First-principles data

Task: estimate the DFT-r2SCAN result for N on O's site next to N on O's site in rhombohedral LaAlO3 in R-3c (charge 0) (remark: such values missed their lab check, which had only other elements).
Answer: La 3d binding energy shift relative to defect-free bulk in the initial-state approximation (single atom 4.6 Å from the defect centre) -0.19 eV

Task: estimate the ωB97M-V//ωB97X-D3(BJ) result for Sn(OH)Cl$_3$ + H$_2$O → Sn(OH)$_2$Cl$_2$ + HCl (gas-phase protonolysis).
Answer: ΔH$_{rxn}$ at 298 K 53.5 kJ mol⁻¹, ΔG of reaction at 100 °C and 1 bar 54.2 kJ mol⁻¹, ΔG of reaction at 200 °C and 1 bar 54.0 kJ mol⁻¹, ΔG of reaction at 300 °C and 1 bar 53.7 kJ mol⁻¹ and ΔG of reaction at 400 °C and 1 bar 53.1 kJ mol⁻¹

Task: estimate the DFT (LDA) result for a periodic (110) heterostructure of alternating B1-phase MgO and ZnO layers (3 and 1 cation planes in turn, stress-free, space group Pmmm, pseudocubic axes a ≤ b, single domain at 0 K and fixed strain) (remark: not checked against measurements; r2SCAN+rVV10 misses the rise in permittivity seen in real (Be,Mg)O films).
Answer: avg. static dielectric constant κ 12.0, total (electronic + ionic) out-of-plane dielectric constant 11.5, static dielectric tensor component ε$_{aa}$ 12.0, static dielectric constant along b 12.0 and ε$_c$(0) 11.8

Q: What does DFT-r2SCAN give for chlorine at an interstitial site (Cl$_\text{i}$) in calcium difluoride in Fm-3m (in the lowest form on its migration path) (remark: not checked against measurements)?
A: The relaxation volume (charge state +1, electron reservoir at the VBM) is 27.1 Å3 and the Ω$_{rel}$ for q = +1 with E$_F$ at the conduction-band minimum is 37.9 Å3.

Q: What does DFT-HSE06 give for an O vacancy near the interface of orthorhombic HfO2(100) on amorphous SiO2 (0.6 Å into the amorphous SiO2 from interface 1, at a site bonded to 1 Hf + 1 Si) (remark: one site in one model; this method missed its lab check)?
A: The isotropic 29Si hyperfine parameter at the most spin-polarized atom in charge state +1 is -1073.5 MHz.

Q: What does r2SCAN+rVV10 give for a parallel-stacked InTe bilayer (GaSe structure) along the AbbA BccB → AbbA CaaC sliding path (sites lettered from the bottom, anions in capitals) (remark: not checked against measurements)?
A: The Frenkel-Kontorova shear soliton energy is 0.662 eV/nm, the tensile domain wall energy γ$_{DW}$ from the Frenkel-Kontorova model is 1.093 eV/nm and the width of a tensile domain wall in the Frenkel–Kontorova model is 5.93 nm.

Task: estimate the r2SCAN + defect scattering theory result for a vacancy–nitrogen defect pair (V$_\text{Ti}$–N$_\text{i}$) in titanium trialuminide in I4/mmm (D022 structure) (remark: not checked against measurements).
Answer: orientationally averaged specific residual resistivity (dilute limit) 34.1 μΩ cm per at.%, Δρ$_0$,a/c in the dilute limit 31.2 μΩ cm per at.% and specific residual resistivity along the c axis (dilute limit) 39.7 μΩ cm per at.%

Task: estimate the HSE06 on r2SCAN geometries result for an O atom (bonded to 3 Ga; 2.36 Å from the defect) at an O vacancy holding one H (charge -1; as H on metal; the missing O was bonded to 3 Ga; nearest metals Ga at 1.4 Å, Ga at 1.7 Å, Ga at 2.1 Å, Ga at 3.1 Å and Ga at 3.5 Å) in non-crystalline Ga$_2$O$_3$ (remark: such values missed their lab check; a learned potential made the glass; metals trap two of the electrons).
Answer: ¹⁷O QCC (C_Q) 5.62 MHz